Simulation summary

According to r2SCAN+U+rVV10, CrICl2 [C2/m] has a shear modulus of 13 GPa and a Young's modulus of 32 GPa. According to r2SCAN, ScIn2Se4 [R-3m] has a shear modulus of 9 GPa and a Young's modulus of 25 GPa. At the r2SCAN+rVV10 level, simmonsite Na2LiAlF6 shows a shear modulus of 39 GPa and a Young's modulus of 98 GPa. At the r2SCAN level, tetragonal Ba7Sb3O2 [I4/mmm] shows a shear modulus of 19 GPa and a Young's modulus of 50 GPa. According to r2SCAN, NbNi47Ge16 [I4/mmm] has a shear modulus of 92 GPa and a Young's modulus of 242 GPa. At the r2SCAN+rVV10 level, hexagonal Bi2Ge2Te5 shows a shear modulus of 24 GPa and a Young's modulus of 59 GPa. At the r2SCAN level, cubic perovskite potassium nickel trifluoride shows a shear modulus of 46 GPa and a Young's modulus of 116 GPa. In the lab, it shows a shear modulus of 45.6 GPa (perovskite, 298 K, Hill average of measured single-crystal constants, ultrasonic pulse). At the r2SCAN+rVV10 level, scheelite strontium tungstate [I41/a] shows a shear modulus of 37 GPa and a Young's modulus of 96 GPa. According to r2SCAN+rVV10, cubic AgPt2Se4 [Fd-3m] has a shear modulus of 15 GPa and a Young's modulus of 42 GPa. According to r2SCAN+rVV10, tetragonal AgIn3As2Te2 [P-4m2] has a shear modulus of 19 GPa and a Young's modulus of 50 GPa. According to PBEsol, cubic La3ZrO [Pm-3m] has a shear modulus of 34 GPa and a Young's modulus of 87 GPa. At the r2SCAN+U level, Cu2NiMnO4 [P2/m] shows a shear modulus of 57 GPa and a Young's modulus of 153 GPa.